Calculated properties

Task: estimate the DFT (PBEsol) result for BiAs (R3m, rhombohedral).
Answer: mean atomic volume 27 Å³ per atom

Q: What does DFT (PBEsol) give for SnGe4STe4 (R3m, rhombohedral)?
A: The mean atomic volume is 26 Å³ per atom.

Q: What does SevenNet-l3i5 (machine-learned potential) give for Ba2ZrPbO6 (P4/mmm)?
A: The mean atomic volume is 16 Å³ per atom.

Task: estimate the DFT (PBEsol) result for In3GaAs4 (P3m1).
Answer: mean atomic volume 27 Å³ per atom

Task: estimate the DFT (PBEsol) result for HfTiC (R3m, rhombohedral).
Answer: mean atomic volume 14 Å³ per atom

Q: What does MACE-MPA-0 (machine-learned potential) give for CoMg2Zn2O5 (Imm2, orthorhombic)?
A: The mean atomic volume is 10 Å³ per atom.

Q: What does DFT (PBE) give for Li2TaNbO6 (C2)?
A: The mean atomic volume is 13 Å³ per atom.

Task: estimate the MACE-MPA-0 (machine-learned potential) result for HfZr3 (P63/mmc, hexagonal).
Answer: mean atomic volume 23 Å³ per atom